Computed values

optB88-vdW//rev-vdW-DF2 run on the reaction SiClCH3* → CH3* + SiCl* on Si/Ti-terminated C54-TiSi2(131) (axes a < b < c) (remark: the same calculation in rev-vdW-DF2 missed its lab check) finished: activation barrier from the adsorbed reactant = 1.36 eV
rev-vdW-DF2 run on dissociative step H2* → 2 H* on the Ir(111) slab precovered to 2.5 Me-amd nm⁻², 1.61 nm² cell, Me-amd: N,N'-dimethylacetamidinate (remark: the saddle is mainly another motion than the bond's breaking) finished: H-H distance in the transition state (breaking bond) = 0.78 Å, magnitude of the transition state's imaginary frequency (rigid slab) = 413 cm-1, net Bader charge on the adsorbate in the transition state = 0.00 e, zero-point correction to the forward barrier = -0.01 eV
rev-vdW-DF2 run on Ni(dmap)2 adsorbed on Ni/Si-terminated NiSi(111) precovered with 10.4 O per nm², 1.54 nm² cell, dmap: 1-dimethylamino-2-propoxide (remark: this method missed its lab check on clean surfaces; the surface itself rearranges; the layer rearranges into a lower form than its reference; an adsorbed state may be short-lived; the layer has a lower arrangement that the search missed; may include a further rebuilding of the surface; the clean surface was searched harder than the layer; it binds differently on the clean surface) finished: change in adsorption energy from the clean surface (positive if weaker) = 1.55 eV
rev-vdW-DF2 run on pristine Rh(111), ordered monolayer of the phosphonic acid C7H9O3P (R-PO(OH)2 → RPO3H* + ½ H2, R = benzyl), areal density 3.22 nm⁻², 1-molecule supercell (remark: this kind of calculation missed its lab check) finished: monolayer thickness (from the uncoated surface's top atom to the molecules', not counting H) = 7.2 Å
PBEsol ΔSCF on HSE06 geometries run on SiO2/Si(001), O atom (bonded to 2 Si at 1.61 to 1.62 Å with an angle of 136°; 3.6 Å from the defect's centre; 0.3 Å into the Si from the interface) at B on Si's site with added H (charge 0; 3.5 Å into the Si from the interface) in a stack (remark: atoms' shifts narrowly missed their lab check; one small model of the interface; includes this model's interface dipole) finished: core-level O 1s binding-energy shift (relative to the mean line inside the amorphous SiO2 without the defect) = -0.90 eV, initial-state part of the O 1s shift (relative to the mean line inside the amorphous SiO2 without the defect) = 0.03 eV, final-state (screening) part of the O 1s shift (relative to the mean line inside the amorphous SiO2 without the defect) = -0.93 eV
r2SCAN+rVV10//rev-vdW-DF2 run on elementary step AlClI2* → AlI2* + Cl* on the Al/Cu-terminated θ-CuAl2(101) surface (remark: this method puts whole depositions too far uphill) finished: reaction energy (each species adsorbed separately) = 0.08 eV
r2SCAN+rVV10 run on α-cristobalite SiO2(101) surface with 4.9 single silanol groups per nm², band of the Hf-O stretch of OH bonded to Hf (mixed with the bend of OH bonded to Hf; the 2nd highest in wavenumber of 3 such; one mode per cell) at the reacting site before the step Hf-O-H* + InMe3 → Hf-O-InMe2* + CH4 (earlier: HfCl4 binds at O-H and loses Cl as HCl, then H2O replaces the grafted group's Cl with OH, releasing HCl (three times)), cell area 1.6 nm² (remark: such values missed their lab check in r2SCAN+rVV10; less sure, as it couples to atoms that were held) finished: harmonic wavenumber = 616 cm-1
r²SCAN run on amorphous In-Zn oxide (In:Zn = 1:2), Zn atom (bonded to 4 O; to 5 O without the defect; 2.23 Å from the defect) at interstitial H (charge +1; as a hydroxyl; nearest metals Zn at 2.2 Å, In at 2.5 Å, In at 2.7 Å, Zn at 2.8 Å and Zn at 2.9 Å) (remark: not checked against measurements; a learned potential made the glass; without the cell's charged background, about 0.2 eV higher per unit of positive charge; with the core hole its sign may differ) finished: initial-state Zn 1s binding-energy shift (relative to its element's mean in the defect-free film) = -0.14 eV, initial-state Zn 1s binding-energy shift (relative to the same atom without the defect) = 0.03 eV
HSE06 on r2SCAN geometries run on amorphous In-Ga-Zn-O (In:Ga:Zn = 1:4:1), Ga atom (bonded to 4 O; 3.44 Å from the defect) at an O vacancy with one H 2.0 Å away (charge -1; as H on metal; the missing O was bonded to 1 In and 2 Ga; the metals nearest to the vacant site are Ga at 1.5 Å, In at 1.6 Å, Ga at 2.3 Å, Ga at 3.3 Å and Zn at 3.6 Å) (remark: such values missed their lab check; a learned potential made the glass; metals trap two of the electrons, and in HSE06 such forms are almost never as stable as charge +1; the sign means little, as η is near 1) finished: quadrupole coupling C_Q of ⁷¹Ga = 4.5 MHz
LAK on r2SCAN+rVV10 geometries run on Cd-substituted γ-InSe (R3m, 3.12% Cd on the In site, 5.3×10²⁰ cm⁻³), bulk layered material, dopants in the neutral charge state, periodically repeated, on the site beside 3 Se and 1 In below the midplane of its layer (along z), pristine-host r2SCAN+rVV10 cell, 3m point symmetry, without SOC (remark: the same calculation in HSE06 missed its lab check; another form is close in energy, and other methods may prefer it) finished: rise of the absorption edge (undoped host with as many holes in rigid bands) = 0.598 eV, optical effective mass (undoped host with as many holes in rigid bands) = 0.560 m_e, unscreened plasma energy (undoped host with as many holes in rigid bands) = 1.14 eV
ωB97X-D3(BJ) run on intermediate formed when TaH2F3 undergoes gas-phase ligand exchange with BH3 to yield TaH3F2 and BH2F, singlet state, after bond formation but before bond cleavage finished: Ta-F distance (bond that the reaction breaks) = 2.24 Å, Ta-F Mayer bond order (bond that the reaction breaks) = 0.31, B-H distance (bond that the reaction breaks) = 1.29 Å, B-H Mayer bond order (bond that the reaction breaks) = 0.61, Ta-H distance (bond that the reaction forms) = 2.01 Å, Ta-H Mayer bond order (bond that the reaction forms) = 0.35
r2SCAN+rVV10 run on fluorinated m-ZrO2(-111) with F density 18.0 nm⁻², etch step HF(g) → F (on 1 Zr) + H (on 1 O), with the surface's Zr-F and Zr-F formed, and O-Zr and Zr-F parted (HF splitting its H-F bond, starting over Zr and O), 1.33 nm² surface cell (remark: the surface is metastable, as it has a lower form) finished: zero-point correction to the adsorption energy before reaction = 0.08 eV, zero-point correction to the reaction energy (from the separated reactants to the product) = 0.12 eV
HSE run on O vacancy near the interface of nitrided SiO2 on 4H-SiC(11-20), at a depth of 3.4 Å in amorphous SiO2 from interface 1, 2-fold coordinated by Si (remark: one site in one model) finished: net spin moment (charge state 0) = 0.00 μB, shortest distance across the vacancy, Si-Si (charge state 0) = 2.46 Å
r2SCAN-D4/SMD//B3LYP-D4 with no outer waters run on aqueous equilibrium [Ni(C2H4NO2)2(H2O)2] + C2H4NO2⁻ ⇌ [Ni(C2H4NO2)3]⁻ + 2 H2O, ligand, in any protonation state: glycinate (remark: the same calculation in ωB97M-V/SMD missed its lab check; the method's mean absolute error on like measurements is 10.1 log units) finished: log10 of the binding constant at 25 °C = 9.6
r²SCAN run on diamond cubic Si, In_{Si}–Sn_{Si} center, total magnetic moment 1 μB for q = 0 and 0 μB for q = -1 (remark: the pair isn't bound at some charges; such energies were too low in their lab check) finished: vertical emission energy if radiative (electron capture at charge 0) = 0.44 eV, vertical photoionization energy (electron release from charge -1) = 0.62 eV, vertical emission energy if radiative (hole capture at charge -1) = 0.16 eV, vertical photoionization energy (hole release from charge 0) = 0.33 eV
DD-r2SCAN run on wurtzite GaN (P63mc), B_{Ga}–V_{N} center, total magnetic moment 0 μB for q = +3 and 1 μB for q = +2 (remark: one charge is never the lowest (negative U); such values missed their lab check) finished: relaxation energy (charge +3, from the geometry of charge +2) = 1.00 eV, Huang Rhys factor (charge +3, from the geometry of charge +2) = 44, effective phonon energy (charge +3, along the +3/+2 configuration coordinate) = 20 meV, relaxation energy (charge +2, from the geometry of charge +3) = 1.06 eV, Huang Rhys factor (charge +2, from the geometry of charge +3) = 43, effective phonon energy (charge +2, along the +3/+2 configuration coordinate) = 22 meV